Computed values

| compound | functional | remark | result |
|---|---|---|---|
| single Cd atom on free-standing graphene with a C monovacancy whose 3 edge atoms are substituted by N | HSE06+rVV10 on r2SCAN+rVV10 geometries | not checked against measurements | activation energy for penetration of the sheet from the site where it lands 4.77 eV |
| lone Rh atom on a substrate-free pristine 1H-WS2 single layer | rev-vdW-DF2 on r2SCAN+rVV10 geometries | not checked against measurements | activation energy for penetration of the sheet from the site where it lands 4.63 eV |
| single Re atom on a freestanding h-BN monolayer with a tetravacancy made by removing one boron atom and its three nearest neighbours | r2SCAN+rVV10 | not checked against measurements; the path didn't fully converge; leaving the opening costs more | activation energy for penetration of the sheet from the site where it lands 0.16 eV |
| one Ag atom on free-standing monolayer graphene with a single C vacancy at 4% biaxial stretching | HSE06+rVV10 on r2SCAN+rVV10 geometries | not checked against measurements; leaving the opening costs more | activation energy for penetration of the sheet from the site where it lands 1.71 eV |
| Na adatom on free-standing 1L 1H-WSe2 with a WSe6 nanopore (one W and all six Se bonded to it absent) | RPBE on r2SCAN+rVV10 geometries | not checked against measurements; the empty opening is metastable; leaving the opening costs more | activation energy for penetration of the sheet from the site where it lands 0.27 eV |
| one Ga atom on free-standing monolayer h-BN with a single B vacancy whose 3 rim atoms are replaced by O | r2SCAN+rVV10 | not checked against measurements | activation energy for penetration of the sheet from the site where it lands 3.15 eV |
| lone Sc atom on a substrate-free pristine 1H-TaS2 single layer | RPBE on rev-vdW-DF2 geometries | not checked against measurements | activation energy for penetration of the sheet from the site where it lands 4.10 eV |
| lone Sc atom on a substrate-free pristine 1H-NbS2 single layer | r2SCAN+rVV10 on rev-vdW-DF2 geometries | not checked against measurements; noisy, as this method makes the sheet falsely magnetic | activation energy for penetration of the sheet from the site where it lands 4.04 eV |
| single Au atom on freestanding 1T-HfSe2 monolayer with two Se vacancies at nearest sites on opposite faces | RPBE on r2SCAN+rVV10 geometries | not checked against measurements; the empty opening is metastable; leaving the opening costs more | activation energy for penetration of the sheet from the site where it lands 1.05 eV |
| unsupported defect-free monolayer hexagonal BN carrying a single nitrogen atom | HSE06-D3(BJ) on r2SCAN+rVV10 geometries | r2SCAN+rVV10 missed the one such barrier measured; bonds of the sheet break open; the atom probably desorbs more easily than it passes; changing places with one of the sheet's atoms may be far easier; changing places with one of the sheet's atoms is probably far easier; partly strain, at r2SCAN+rVV10's lattice constant | barrier to cross the sheet from the site where it first adsorbs 2.62 eV |
| single-atom Cr on a suspended graphene monolayer with a 21.8° misorientation tilt grain boundary built from pentagons and heptagons | HSE06+rVV10 on r2SCAN+rVV10 geometries | not checked against measurements | activation energy for penetration of the sheet from the site where it lands 6.36 eV |
| one Au atom on free-standing pristine monolayer 1T-ZrS2 | RPBE on r2SCAN+rVV10 geometries | not checked against measurements | activation energy for penetration of the sheet from the site where it lands 2.16 eV |